C7H9N [Fdd2, No. 43] | vdW-DF-cx (remark: doubtful) | hole conductivity effective mass (directional harmonic mean): 3.903 m_e
NiPtAl2 [P4/mmm, No. 123] | vdW-DF2 | density of electronic states g(E) within roughly 0.2 eV on either side of the Fermi level: 0.430 states/eV per atom | average Fermi velocity: 6.669 10⁵ m/s
Co8NiAg [P3m1, No. 156], (11-20) in-plane biaxial strain of +2% | PBEsol | average volume per atom: 11.3 A^3/atom
BeCd3S4 [I-42m, No. 121] | PBEsol0 | calculated band gap: 3.24 eV
TaW4Cr4 [I4/mmm, No. 139], pressure: 12 GPa | PBEsol | density of electronic states g(E) within roughly 0.2 eV on either side of the Fermi level: 0.548 states/eV per atom
Ti2AuNiCu2In2 [P-4m2, No. 115] | HSE06 | average volume per atom: 15.5 A^3/atom
Pt5TiGe3 [Amm2], on the lattice of Pt5NiGe3 | PBEsol+DMFT | largest lasting magnetic moment of any d shell in the paramagnetic regime: 0.147 Bohr magnetons | largest instantaneous d-shell moment m_inst: 1.582 Bohr magnetons | ratio of the quasiparticle effective mass to the band mass: 1.050
CuCdAlSe3 [Cm, No. 8] | SevenNet-l3i5 (machine-learned potential) | average volume per atom: 24.6 A^3/atom